Computed values

CuCrGeS4 (Imma), at 600 K | r2SCAN | median free path ℓ of the phonons that carry heat: 64 nm | median group velocity vg of the heat carriers: 3.2 km s⁻¹ | median τ of heat-carrying phonons: 14 ps
scheelite LiYF₄, 300 K | r2SCAN | median free path ℓ of the phonons that carry heat: 31 nm | median group velocity vg of the heat carriers: 2.8 km s⁻¹ | median τ of heat-carrying phonons: 9.2 ps
CaLu₂O₄ (Cmcm), 600 K | r2SCAN | median free path ℓ of the phonons that carry heat: 9.4 nm | median group velocity vg of the heat carriers: 2.6 km s⁻¹ | median τ of heat-carrying phonons: 3.4 ps
SrGaSbO (P6₃mc), 600 K | r2SCAN | median free path ℓ of the phonons that carry heat: 15 nm | median group velocity vg of the heat carriers: 2.0 km s⁻¹ | median τ of heat-carrying phonons: 7.2 ps